Calculated properties

In₂CuO₄ (#139) by r2SCAN (remark: doubtful: it includes the strain energy of another functional's geometry) → formation enthalpy -1.3 eV atom⁻¹
Pu₄LuCo₃ (#140) by BEEF-vdW (remark: doubtful) → formation enthalpy -0.1 eV atom⁻¹